Calculated properties

[r2SCAN] USbS (space group I4/mmm, #139): density of states within about 0.2 eV of the Fermi energy = 1.033 states/eV per atom, spin polarisation near the Fermi level = 71.30 %, maximum local spin moment = 2.553 μB
[r2SCAN] NiAu2InBi (space group P3m1): density of states within about 0.2 eV of the Fermi energy = 0.500 states/eV per atom